Simulation summary

| Crystal | System | Method | Shortest Mo-Ir distance from the solute [Å] | Bader charge on the Mo solute atom [e] | Voronoi atomic volume of segregated Mo [Å^3] |
|---|---|---|---|---|---|
| Mo in the symmetric tilt Σ3(111)/[1-10] GB of fcc Ir | optimal segregation site, A = 0.77 nm² per solute atom | r2SCAN | 2.70 | 1.23 | 14.0 |